Computed values

rev-vdW-DF2 predicts that the reaction Zn(C2H5)(dmap)* → Zn(C2H5)* + dmap* on Cu(111) (dmap: 1-dimethylamino-2-propoxide) (remark: DFT didn't follow the whole path) has a stretched Zn-N bond length in the TS geometry (bond breaking) of 3.06 angstrom, a rigid-slab imaginary frequency at the first-order saddle point, given as a positive number of 36 1/cm, a net charge on the adsorbate at the saddle point (Bader partitioning) of -0.36 e and a change in forward activation energy on including zero-point energy of -0.01 eV.